DFT results

Within GGA-PBEsol, a Sn atom occupying an As lattice site (Sn_As) (site 2 of 3) in Al2 As6 Ga5 P1 in #119 (sublattice concentration 1/12) (remark: doubtful) is found to have a substitution energy E_sub of 1.42 eV.
A Pt atom occupying a Pd lattice site (Pt_Pd) (next to 2 Ge and 9 Pd) in Ge1 Pd5 in #12 (sublattice concentration 1/30) was studied in r²SCAN, where its substitution energy E_sub equals 0.11 eV.
I substituting for Se in chalcopyrite AgGaSe2 in I-42d (1 in 16) was studied in HSE (remark: doubtful: it includes the strain energy of another functional's geometry), where its substitution energy E_sub equals 1.75 eV.
A Sn atom occupying an Al lattice site (Sn_Al) in Al3 Mg3 Zn1 in #176 (sublattice concentration 1/12) was studied in PET-MAD-S 1.6 (machine-learned potential), where its substitution energy E_sub equals 0.22 eV.